DFT results

DFT (PBE) run on PbAlGeH (No. 156) finished: enthalpy of formation = 0.16 eV atom⁻¹